{"formula": "Zn5SSe3Te", "sg": "P1", "xc": "SCAN", "theoretical widest band gap in the vicinity of the Fermi level [eV]": 1.375, "theoretical HOMO-LUMO gap [eV]": 1.375}
{"formula": "KInCl3", "sg": "R3", "case": "Br atom occupying a Cl lattice site (site 2 of 2), 8.33% Br substitution", "xc": "r2SCAN", "theoretical widest band gap in the vicinity of the Fermi level [eV]": 2.393, "theoretical HOMO-LUMO gap [eV]": 2.393}
{"formula": "Mg3Se2Te", "sg": "Cc", "case": "Sb substituting for Te, 1 in 8", "xc": "HISS", "theoretical widest band gap in the vicinity of the Fermi level [eV]": 1.562, "theoretical HOMO-LUMO gap [eV]": 1.440, "cell spin magnetic moment [μB]": 1, "largest local spin magnetic moment μ_spin [μB]": 0.365}
{"formula": "Ga5Al2As2Sb5", "sg": "P1", "case": "neutral antisite As on the Sb sublattice (site 2 of 5), 28-atom supercell", "xc": "GW (G₀W₀@r2SCAN)", "theoretical widest band gap in the vicinity of the Fermi level [eV]": 0.927, "theoretical HOMO-LUMO gap [eV]": 0.927}
{"formula": "La2C2N4O", "sg": "C2/c", "case": "Sr substituting for La, 1 in 8", "xc": "HSE06", "theoretical widest band gap in the vicinity of the Fermi level [eV]": 4.598, "theoretical HOMO-LUMO gap [eV]": 0.000}
{"formula": "Sr4HfCoO8", "sg": "Cmmm", "case": "neutral Sr vacancy (site 2 of 2), 28-atom supercell", "xc": "HISS", "remark": "doubtful", "theoretical widest band gap in the vicinity of the Fermi level [eV]": 1.911}
{"formula": "Ga3AlP3Sb", "sg": "R3m", "xc": "B3PW91", "theoretical widest band gap in the vicinity of the Fermi level [eV]": 0.950, "theoretical HOMO-LUMO gap [eV]": 0.950}
{"formula": "CsH", "sg": "P6_3/mmc", "xc": "GAM", "theoretical widest band gap in the vicinity of the Fermi level [eV]": 2.155, "theoretical HOMO-LUMO gap [eV]": 2.155, "measured": "CsH (Fm-3m): band gap 4.4 eV (at zero pressure)"}
{"formula": "Sc4InAl2N7", "sg": "Cm", "case": "neutral antisite In on the Sc sublattice (site 1 of 4), 42-atom supercell", "xc": "RS-DDH", "theoretical widest band gap in the vicinity of the Fermi level [eV]": 2.172, "theoretical HOMO-LUMO gap [eV]": 2.172}
{"formula": "TlZnCl3", "sg": "Cc", "case": "neutral Cl vacancy (site 2 of 3), 30-atom supercell", "xc": "DD-PBE0", "remark": "doubtful", "theoretical widest band gap in the vicinity of the Fermi level [eV]": 2.839}
{"formula": "SrNiTeO6", "sg": "P312", "case": "neutral H interstitial, 27-atom cell", "xc": "PBEsol", "theoretical widest band gap in the vicinity of the Fermi level [eV]": 0.376, "theoretical HOMO-LUMO gap [eV]": 0.376}
{"formula": "chalcopyrite ZnGeP2", "sg": "I-42d", "case": "Si substituting for P, 1 in 16", "xc": "HSE06", "remark": "doubtful: the moment doesn't fit the electron count, so bands are partly filled on this k-mesh", "theoretical widest band gap in the vicinity of the Fermi level [eV]": 1.169, "theoretical HOMO-LUMO gap [eV]": 0.000, "cell spin magnetic moment [μB]": 0.750, "largest local spin magnetic moment μ_spin [μB]": 0.137, "measured": "undoped ZnGeP2 (chalcopyrite, I-42d): band gap 2.2 eV (298 K)"}